Computed values

[HSE06+D3(BJ)] HfZr2Se2Te4 [P1], point defect Sb_Te (site 1 of 4), sublattice concentration 1/16: density of states within about 0.4 eV of the Fermi level = 0.146 states/eV per atom
[MS-PBEl] Mg3ZnO4 [Cm], (010) surface, 8.2 Å film: ionization energy = 5.4 eV